Computed values

When a Sb substitutional on Te (Sb_Te) (next to 3 Hg and 1 Zn) in Hg2Zn2S3Te (Pm) (1 of 4 replaced) is calculated with MACE-MPA-0 (machine-learned potential), the substitutional energy is 0.85 eV. When a Hf substitutional on Sb (Hf_Sb) in AuSbS2 (P-1) (1 of 8 replaced) is calculated with DFT (r2SCAN) (remark: doubtful: it includes the strain energy of another functional's geometry), the substitutional energy is -2.52 eV.